Simulation summary

| formula | space group | theory | compression modulus [GPa] |
|---|---|---|---|
| NiNbSi | F-43m, no. 216 | AM05 | 192 |
| Hg5Se2Te3 | I-4m2, no. 119 | Stillinger-Weber (force field) | 46 |